Calculated properties

We ran r2SCAN on a neutral missing Te atom (5-fold site) in triclinic Sn₂GeTe₄ (P-1, triclinic) (35-atom cell) and found that its average nearest-neighbor outward relaxation at the defect site is 0.089 Å and its max. displacement of host atoms is 0.247 Å.
When monoclinic AlB₆N₇ (C2, monoclinic) is calculated with optB88-vdW, the calculated max. energy gap near E_F is 4.201 eV and the calculated occupied-unoccupied gap is 4.201 eV.
When a neutral Br vacancy in TaOCl2Br (C2/m) (30-atom cell) is calculated with r2SCAN+D3(BJ), the cell spin magnetic moment is 1 μ_B and the largest atomic spin magnetic moment is 0.200 μ_B.
When an isolated sheet of tetragonal NbHf₂Te₂ (I4/mmm, tetragonal) (2 layers) is calculated with r2SCAN+D3(BJ) (remark: doubtful), the energy of cleavage is 0.6 J/m².